Formula & Space group & Theory & D$_{calc}$ [g/cm3] & Energy above the convex hull of competing phases [meV atom⁻¹] & Density of states at the Fermi energy [per eV per atom] \\
\hline
LiNi3Si2O8 & R-3m & r2SCAN+U & 4.81 & 44 & 0.41 \\